DFT results

* monoclinic HfO2 [P21/c], La on Hf's site next to a vacancy of O, charge +2, spin 1/2, on the O site with 3 Hf at a mean 2.08 Å, about C1 symmetry, nucleus: Hf with 6 O at 1.98 to 2.13 Å, 2.13 Å from the atom with the most spin: PBEsol on HSE06 geometries net spin on the atom (in its Voronoi cell) -0.015 electrons
* Si2N2O [Cmc21], Cu on Si's site, charge +1, spin 2, about C1 symmetry, nucleus: Si with 1 O at 1.61 Å and 3 N at 1.70 to 1.76 Å, 3.0 Å from the atom with the most spin: HSE06 hybrid DFT net spin on the atom (in its Voronoi cell) 0.000 electrons, net s spin on the atom (in its PAW sphere) -0.004 electrons, net p spin on the atom (in its PAW sphere) -0.008 electrons, net d spin on the atom (in its PAW sphere) 0.005 electrons
* Si, Fe_Si, charge -1, spin 5/2, about Td symmetry, nucleus: Si with 4 Si at 2.34 to 2.36 Å, 3.86 Å from the atom with the most spin, mean of 12 alike: PBEsol on HSE06 geometries (remark: not a gapped ground state in this method) net spin on the atom (in its Voronoi cell) 0.037 electrons
* 4H-SiC [P6₃mc, hexagonal], O_C–Vac_Si center, 4H polytype, charge 0, spin 1, on the hexagonal site of C and the quasi-cubic site of Si, about Cs symmetry, nucleus: Si with 4 C at 1.82 to 1.90 Å, 1.82 Å from the atom with the most spin, mean of 2 alike, the lower in isotropic coupling's size of 2 such: DD-PBE0 on HSE06 geometries net spin on the atom (in its Voronoi cell) 0.009 electrons
* beta-Si₃N₄, C_Si–C_Si center, charge +1, spin 1/2, about Cs symmetry, nucleus: Si with 4 N at 1.73 to 1.79 Å, 1.79 Å from the atom with the most spin: PBEsol on HSE06 geometries net spin on the atom (in its Voronoi cell) 0.007 electrons
* quartz (SiO₂) [P3₂21, trigonal], F_O–Fᵢ center, charge -1, spin 1/2, about C1 symmetry, nucleus: F with 1 Si at 1.67 Å, part of the defect, 2.8 Å from the atom with the most spin: r2SCAN on HSE06 geometries (remark: this charge is never the stable one) net spin on the atom (in its Voronoi cell) 0.060 electrons